Compound  Space group  Case  Functional  Shortest B-Ta distance [Å]  Distance of B from the nearest ideal C site (a vacated one) [Å]
Ta$_2$AlC  P6$_3$/mmc, no. 194  B at an interstitial site (B$_{\mathrm{i}}$), most stable site, B replaces C and kicks it off its lattice site, B bonded to 6 Ta, displaced C off-lattice  r2SCAN  2.19  0.03